First-principles data

* hydrogen interstitial (H_i) in amorphous InGaZnO$_{4}$, mean of O bonded to 3 In and 1 Zn: r2SCAN (remark: a learned potential made the glass; not checked against measurements) relative site energy versus the average O site (q = +1) 0.16 eV